Calculated properties

the reaction N2H4* → NH2NH* + H* on Mo(110) precovered with 7.1 CO per nm², 1.12 nm² cell
functional: harmonic transition-state theory on rev-vdW-DF2
remark: this method missed its lab check on clean surfaces' barriers; any barrier to entering the layer is left out
base-10 logarithm of the reaction probability per incident gas molecule at 300 °C, if not blocked by the layer: 0.0

excess W atom in non-crystalline Zr2Al2O7, q = +5, mean over supercells
functional: r2SCAN+rVV10 on r2SCAN geometries
remark: not checked against measurements; a learned potential made the glass; a saddle is unconfirmed; a lower path may be missing
diffusion barrier for 10 Å of travel starting at the global-minimum site: 8.00 eV

lattice diffusion of Ti in Ir
functional: r2SCAN
remark: this method missed its lab check
energy penalty for substitutional occupancy by Ti relative to its most stable state there: 0.00 eV
energy difference between the substitutional Ti–vacancy pair on Ir sites and the most stable state of Ti there: 1.58 eV

4H-silicon carbide in P63mc, hexagonal, Ga substitutional on Si next to a native C interstitial, energetically preferred configuration in each charge state
functional: r2SCAN
remark: not checked against measurements
lowest principal value of the force dipole tensor at defect charge q = -1, Fermi level at the top of the valence band (positive when it dilates the crystal): 12.9 eV
second-largest principal value of the elastic dipole tensor P_ij at q = -1 with the Fermi level at the valence band edge (positive sign for expansion): 21.2 eV
highest elastic dipole principal value for the defect with charge -1, Fermi level at the top of the valence band (expansion positive): 30.3 eV

β-silicon nitride, Mg substitutional on Si next to a P substitutional on Si, charge 0, spin 1/2, about C1 symmetry, nucleus: N with 3 Si at 1.73 to 1.75 Å, 2.75 Å from the atom with the most spin
functional: DD-PBE0 on HSE06 geometries
¹⁴N isotropic hyperfine coupling constant: 2.80 MHz
dipolar hyperfine coupling T of ¹⁴N (A∥ = A_iso + 2T): 1.71 MHz
e²Qq/h (¹⁴N): -2.32 MHz
net spin within the atom's Voronoi cell: 0.026 electrons

amorphous Ga-Zn-O with Ga:Zn = 2:1, Zn atom (with a share of the trapped electrons; neighbours O at 1.99, 2.03 and 2.10 Å; nearest metal Ga at 2.46 Å; 1.85 Å from the defect) at an O vacancy with one H 2.2 Å away (charge -1; as H on metal; the missing O was bonded to 2 Ga and 1 Zn; the metals nearest to the vacant site are Ga at 1.2 Å, Zn at 1.9 Å, Ga at 2.4 Å, Ga at 2.7 Å and Zn at 3.1 Å)
functional: LAK ΔSCF on r2SCAN geometries
remark: not checked against measurements; a learned potential made the glass; metals trap two of the electrons; without the cell's charged background, about 0.2 eV higher per unit of positive charge
Zn 2p XPS binding energy shift vs. the mean over Zn atoms in the defect-free film: 0.01 eV

amorphous InGaZnO4 of low density (5.53 g/cm³), H atom (of a hydroxyl; nearest O at 0.983 and 1.66 Å; its O has Ga at 1.88 Å (which has 4 O), Zn at 2.00 Å (3 O)) at two interstitial H from a split H2 (charge 0; as one H on metal and a hydroxyl; the metals nearest to either H are Zn at 1.7 Å, Zn at 1.7 Å, Zn at 2.3 Å, Ga at 2.4 Å and Ga at 2.6 Å)
functional: r2SCAN
remark: such values missed their lab check, which had only other elements; a learned potential made the glass
²H quadrupole coupling constant C_Q: 0.232 MHz
EFG asymmetry parameter η: 0.02

Ag at the Cu(111)/α-Al2O3(0001) coincidence interface with O-terminated α-Al2O3, substituting on the most open Cu site, one solute atom per 0.72 nm², matched at 13:4 surface cells, rotated by 13.9°, Al2O3 strained by -4.2% and -4.2%
functional: r2SCAN
remark: not checked against measurements; an idealized interface, with no sites tried inside the Al2O3; the host has moments that may be an artifact
solute binding energy relative to a substitutional site in bulk Cu, negative if bound: -0.14 eV

otherwise clean 2×1-reconstructed Si(001) with one P atom at the closest like top site that shares no bond with the site, reaction SiH2Cl* → SiH2* + Cl* (decomposition of an adsorbed fragment; the group's Cl moves to a surface Si atom that is three or more bonds from its site, and its Si atom bonds to a surface Si atom that is two bonds from its site) at the two atoms of one dimer (Si-SiH2Cl and Si-Cl), surface cell area 2.36 nm²
functional: r2SCAN+rVV10
remark: not checked against measurements; the reference surface relaxed to a lower form
reaction energy for forming the product at the most favourable site found: -0.83 eV

gaseous Ru(chd), name: (1,3-cyclohexadiene)ruthenium
functional: binary-encounter-Bethe (BEB) theory on G0W0 levels//ωB97X-D3(BJ)
remark: not checked against measurements
total electron-impact ionization cross section at the peak: 25.9 Å²
position of the maximum in the electron ionisation cross-section: 67 eV

OsAl in Pm-3m, free-standing 1.12 nm thick (111) film, 13 atomic layers, both faces Al-terminated
functional: RPBE on rescaled r2SCAN geometries
DOS at E_F: 0.857 states/(eV atom)

H/Ge(110) at a coverage of one H on every top-layer Ge atom, etch step (*Ge)(*GeH)2Ge• + COF2(g) → (*Ge)(*GeH)2GeF + COF(g) (the dangling bond taking F from COF2), 1.36 nm² supercell
functional: HSE06-D3(BJ)//r2SCAN+rVV10
remark: its k-points omit Γ, so the gap may be too wide
computed E_gap (thin slab, incl. surface states, before reaction): 1.14 eV
E_HOMO − E_vac of the slab before reaction: -5.04 eV
slab LUMO energy vs. vacuum before the reaction step: -3.90 eV
computed band gap of the thin slab at the transition state, including surface states: 1.19 eV
computed thin-slab band gap including surface states after the reaction step and removal of any gaseous product: 2.48 eV
E_HOMO of the reacted slab (E_vac = 0, any gas product removed): -5.36 eV